| Compound | Case | Functional | Remark | Result |
|---|---|---|---|---|
| fluorinated MgO(111), with 13.1 bridging F per nm², after adsorbing 6.6 HF per nm² | 0.92 nm² cell | r²SCAN+rVV10 | a rebuilt layer, which a real surface needn't reach | mean Bader charge (added F bonded to 2 Mg) -0.89 e; mean F-Mg bond length (added F bonded to 2 Mg) 1.905 Å |
| ZB indium(III) phosphide | H-H pair (H$_{i}$–H$_{i}$), charge 0, D2d symmetry, local vibrational mode: the 2nd highest of 3, mainly a rattling of the whole H2 molecule, 2-fold degenerate | PBEsol at r²SCAN's lattice | - | harmonic wavenumber (64-site cell, one k-point) 672 cm-1 |
| tin-doped ZrO$_2$ in the polar Pca2_1 phase, Sn on 6.25% of cation sites | Zr$_{30}$Sn$_2$O$_{64}$ SQS (one configuration), (001) film, in-plane strain -2% biaxial, single domain, long axis labelled 1, polarization axis labelled 3 with its sense taken from the fluorite parent | r²SCAN+rVV10 | - | clamped-ion piezoelectric constant e33 0.67 C/m²; internal-strain part of the piezoelectric constant e33 -1.82 C/m²; clamped-ion elastic constant C33 435 GPa |
| inward diffusion of N at the Mo(100) surface | the most weakly bound atom of an adsorbed layer of 5.0 N atoms/nm² (4 per cell), with the others left on the surface, from its most stable site on the surface to that up to 2.15 Å deep | BEEF-vdW on rescaled rev-vdW-DF2 geometries | not checked against measurements | overall barrier (without zero-point energy) 2.44 eV |